r2SCAN+D3(BJ)-ATM predicts that a neutral arsenic vacancy (site 8 of 8) in In$_{7}$AlAs$_{8}$ in R3m (cell size N$_{atoms}$ = 48) (remark: doubtful: the moment doesn't fit the electron count, so bands are partly filled on this k-mesh) has a total spin moment m$_{s}$ of the cell of 0.875 Bohr magnetons and a maximum local spin moment of 0.123 Bohr magnetons.

DFT-r2SCAN predicts that an erbium dopant on a molybdenum site in MgMoN$_{2}$ in P6$_{3}$/mmc (sublattice concentration 1/8) (remark: doubtful) has a total spin moment m$_{s}$ of the cell of 3.597 Bohr magnetons and a maximum local spin moment of 3.157 Bohr magnetons.

DFT-HSE06 predicts that a neutral selenium vacancy (next to 3 Zr) in LiZrMn$_{2}$Se$_{6}$ in P$\bar{3}$m1 (cell size N$_{atoms}$ = 30) (remark: doubtful) has a total spin moment m$_{s}$ of the cell of 23 Bohr magnetons.

TASK predicts that a neutral calcium vacancy in rhombohedral UCaO$_{4}$ (cell size N$_{atoms}$ = 24) has a total spin moment m$_{s}$ of the cell of 1.998 Bohr magnetons and a maximum local spin moment of 0.273 Bohr magnetons.

r2SCAN+D4 predicts that a nitrogen dopant on an oxygen site (site 4 of 6) in CdZn$_{2}$O$_{3}$ in Pm (8.33% N substitution) has a total spin moment m$_{s}$ of the cell of 1 Bohr magnetons and a maximum local spin moment of 0.585 Bohr magnetons.

r2SCAN+rVV10 gives a neutral francium vacancy in Fr$_{2}$AsCl$_{5}$ in I4mm (cell size N$_{atoms}$ = 32) a total spin moment m$_{s}$ of the cell of 0.982 Bohr magnetons and a maximum local spin moment of 0.083 Bohr magnetons.

PBEsol+SOC gives MoGe$_{5}$N$_{8}$ in Pm (middle dopant–dopant configuration) a total spin moment m$_{s}$ of the cell of 2.082 Bohr magnetons, a maximum local spin moment of 1.733 Bohr magnetons and a largest absolute orbital contribution to an atom's magnetic moment of 0.041 Bohr magnetons.

r2SCAN+rVV10 gives a selenium dopant on a phosphorus site in paraelectric SnPS$_{3}$ (sublattice concentration 1/8) a total spin moment m$_{s}$ of the cell of 1 Bohr magnetons and a maximum local spin moment of 0.426 Bohr magnetons.

DFT-PBEsol predicts that a neutral iron vacancy in FePt$_{6}$Cu in Fm$\bar{3}$m (cell size N$_{atoms}$ = 32) (remark: not the ground state; doubtful) has a total spin moment m$_{s}$ of the cell of 10.88 Bohr magnetons.

DFT-PBEsol gives a copper dopant on an iron site in Hf$_{2}$Fe$_{2}$Zn in P4/mbm (sublattice concentration 1/12) (remark: doubtful) a total spin moment m$_{s}$ of the cell of 1.106 Bohr magnetons.

DFT-PBEsol predicts that a neutral oxygen vacancy (next to 2 Li and 2 Nb) in Li$_{2}$TaNbO$_{6}$ in Pmm2 (cell size N$_{atoms}$ = 40) (remark: doubtful: the moment doesn't fit the electron count, so bands are partly filled on this k-mesh) has a total spin moment m$_{s}$ of the cell of 1.111 Bohr magnetons and a maximum local spin moment of 0.117 Bohr magnetons.

DFT-r2SCAN predicts that Y substituting for Sr (site 3 of 3) in SrSiO3 in P-1 (1 in 6) has a total spin moment m$_{s}$ of the cell of 1 Bohr magnetons and a maximum local spin moment of 0.160 Bohr magnetons.

AM05 predicts that a neutral Ga-on-Se antisite (site 4 of 7) in a sheet of In6Ga2TeSe7 (32-atom cell) (remark: doubtful) has a total spin moment m$_{s}$ of the cell of 0.332 Bohr magnetons and a maximum local spin moment of 0.089 Bohr magnetons.

optB88-vdW gives V substituting for Si in orthorhombic ZnSiN2 in Pna21 (1 in 8) a total spin moment m$_{s}$ of the cell of 1 Bohr magnetons and a maximum local spin moment of 0.886 Bohr magnetons.

PBEsol+SOC predicts that a neutral Au vacancy in Li7AuN2 in Cmmm (40-atom cell) (remark: doubtful: the moment doesn't fit the electron count, so bands are partly filled on this k-mesh) has a total spin moment m$_{s}$ of the cell of 0.519 Bohr magnetons and a maximum local spin moment of 0.016 Bohr magnetons.

DFT-PBEsol gives a neutral H interstitial in La2FeAlO6 in R-3 (40-atom cell) (remark: not the ground state) a total spin moment m$_{s}$ of the cell of 19 Bohr magnetons and a maximum local spin moment of 3.790 Bohr magnetons.

DFT-PBEsol gives a hafnium dopant on a gallium site in chalcopyrite CuGaSe$_{2}$ (12.5% Hf substitution) (remark: doubtful: the moment doesn't fit the electron count, so bands are partly filled on this k-mesh) a total spin moment m$_{s}$ of the cell of 0.831 Bohr magnetons and a maximum local spin moment of 0.341 Bohr magnetons.

TASK predicts that Bi substituting for Sn in a sheet of Sn2GeS2Se4 (25% Bi) (remark: doubtful) has a total spin moment m$_{s}$ of the cell of 0.333 Bohr magnetons and a maximum local spin moment of 0.045 Bohr magnetons.

DFT-PBEsol predicts that a neutral Cl vacancy in NaICl2 in R-3m (28-atom cell) (remark: doubtful) has a total spin moment m$_{s}$ of the cell of 0.390 Bohr magnetons and a maximum local spin moment of 0.092 Bohr magnetons.

DFT (LDA) gives a gallium dopant on a germanium site in SnHfGe$_{2}$O$_{7}$ in C2 (16.7% Ga substitution) a total spin moment m$_{s}$ of the cell of 1 Bohr magnetons and a maximum local spin moment of 0.257 Bohr magnetons.

r2SCAN+rVV10 gives a neutral germanium vacancy in a sheet of CuGeO$_{3}$ (cell size N$_{atoms}$ = 30) (remark: not the ground state) a total spin moment m$_{s}$ of the cell of 2 Bohr magnetons and a maximum local spin moment of 0.669 Bohr magnetons.

DFT-PBEsol gives a chlorine dopant on a bromine site (next to 1 Fe) in Cs$_{3}$FeBr$_{5}$ in I4/mcm (sublattice concentration 1/20) a total spin moment m$_{s}$ of the cell of 16 Bohr magnetons and a maximum local spin moment of 3.326 Bohr magnetons.

r2SCAN+rVV10 gives a scandium dopant on a titanium site (site 3 of 3) in PbTi$_{3}$O$_{7}$ in P2$_{1}$/m (sublattice concentration 1/12) (remark: doubtful: the moment doesn't fit the electron count, so bands are partly filled on this k-mesh) a total spin moment m$_{s}$ of the cell of 0.581 Bohr magnetons and a maximum local spin moment of 0.070 Bohr magnetons.

r2SCAN+rVV10 predicts that a neutral Sb vacancy (site 2 of 3) in B6P2AsSb3 in P3m1 (48-atom cell) (remark: doubtful: the moment doesn't fit the electron count, so bands are partly filled on this k-mesh) has a total spin moment m$_{s}$ of the cell of 0.888 Bohr magnetons and a maximum local spin moment of 0.345 Bohr magnetons.

DFT-r2SCAN gives a chlorine dopant on an oxygen site (site 4 of 4) in YScNb$_{2}$O$_{8}$ in C2 (sublattice concentration 1/16) a total spin moment m$_{s}$ of the cell of 1 Bohr magnetons and a maximum local spin moment of 0.691 Bohr magnetons.

DFT-PBEsol predicts that the point defect Br_Se (site 1 of 3) in hexagonal La3CuSnSe7 in P63 (1 in every 14 substituted) (remark: doubtful: it relaxed to a cell whose proportions differ from the given one's by over 8%) has a total spin moment m$_{s}$ of the cell of 0.496 Bohr magnetons and a maximum local spin moment of 0.095 Bohr magnetons.

rVV10 gives a nickel dopant on an antimony site (5-fold site) in orthorhombic Sb$_{2}$S$_{3}$ (sublattice concentration 1/16) a total spin moment m$_{s}$ of the cell of 1 Bohr magnetons and a maximum local spin moment of 0.544 Bohr magnetons.

HLE17 gives a cadmium dopant on an aluminum site in RbAlC$_{2}$O$_{6}$ in R$\bar{3}$ (sublattice concentration 1/4) a total spin moment m$_{s}$ of the cell of 1 Bohr magnetons and a maximum local spin moment of 0.076 Bohr magnetons.

r2SCAN+D3(BJ)-ATM gives a neutral francium vacancy in Fr$_{2}$HCl in R$\bar{3}$m (cell size N$_{atoms}$ = 28) a total spin moment m$_{s}$ of the cell of 1 Bohr magnetons and a maximum local spin moment of 0.208 Bohr magnetons.

DFT (LDA) predicts that Hg substituting for Al (site 2 of 4) in kyanite (Al2SiO5) in P-1 (1 in 8) has a total spin moment m$_{s}$ of the cell of 0.996 Bohr magnetons and a maximum local spin moment of 0.279 Bohr magnetons.

DFT-PBEsol predicts that Au substituting for Mg (site 2 of 2) in MgHgS2 in Cm (1 in 8) has a total spin moment m$_{s}$ of the cell of 0.973 Bohr magnetons and a maximum local spin moment of 0.219 Bohr magnetons.

r2SCAN+rVV10 predicts that a manganese dopant on an iridium site (4-fold site) in Sc$_{2}$VIr$_{5}$B$_{2}$ in P4/mbm (sublattice concentration 1/20) (remark: doubtful) has a total spin moment m$_{s}$ of the cell of 5.636 Bohr magnetons.